DFT results

When a randomly mixed alloy of In<sub>2.5</sub>Ga<sub>4.5</sub>Te<sub>10</sub> (R32) is calculated with HSE, the calculated band gap with spin-orbit coupling is 1.60 eV, the calculated least direct gap is 1.69 eV and the calculated gap bowing is -0.01 eV.
When N hopping between interstitial positions in 3C-SiC (charge state +1, unpaired electrons: 2) is calculated with r²SCAN (remark: If the spin changes on the way, to 0 unpaired electrons, the barrier in r2SCAN could be as low as 1.42 eV; If the spin changes on the way, to 0 unpaired electrons, the barrier in HSE06 could be as low as 1.19 eV; this method missed its lab check), the migration barrier (in all three dimensions) is 2.69 eV.
We ran HSE on C on O's site next to Mg on In's site in bixbyite In2O3 (Ia-3) (remark: C_O–Mg_In(+5) may not be converged; shallow levels aren't counted) and found that its highest stable charge is 5 e.
We ran r²SCAN on a stannite Cu<sub>2</sub>CdGeS<sub>4</sub>(001) slab (terminated by a half layer of Cu, with 2 S beneath) and found that its surface energy is 0.4 J/m2.
We ran r2SCAN+rVV10 on RbSnH (P2<sub>1</sub>/m) and found that its layer electron affinity is 1.64 eV, its layer thickness between outermost nuclei is 4.11 Å, its layer spacing in the crystal is 6.88 Å and its shortest contact between layers is 3.96 Å.
We ran r2SCAN+rVV10 on BaMg<sub>2</sub>P<sub>2</sub> (P-3m1) and found that its volume is 25 Å³/atom.
When the (111) surface of Ag2CdSiTeS3 (Cm) (ending in Ag over S, from the bulk band edges) is calculated with r²SCAN, the ionization energy is 5.4 eV.
We ran r2SCAN+rVV10 on a neutral S vacancy in La6P2Se3S (C2/m) (S-rich) and found that its unrelaxed formation energy is 5.66 eV.